Calculated properties

r2SCAN predicts that YMgAu$_{4}$ (space group C2/m) has an interband ε2 (0.5 eV) of 28, an interband ε2 (0.75 eV) of 29, an interband ε2 (1 eV) of 21, an interband ε2 (1.25 eV) of 20, an interband ε2 (1.5 eV) of 17 and an interband ε2 (2 eV) of 20.